{"compound": "AgCsPo", "space_group": "No. 129", "method": "CAM-B3LYP+SOC", "remark": "without LO-TO splitting", "highest optical phonon frequency at Γ [1/cm]": 81}